We ran DFT-r2SCAN on Ru2Co5Ni [I4/mmm] (remark: doubtful) and found that its orbital magnetic moment of the most magnetic element is 0.080 Bohr magnetons.